First-principles data

stranskiite (CuZn$_2$(AsO$_4$)$_2$); HSE06; size of the largest magnetic moment inside any copper atomic sphere: 0.76 μB
Ce$_5$ZrN$_6$ [C2/m, no. 12]; HSE06; size of the largest magnetic moment inside any cerium atomic sphere: 0.89 μB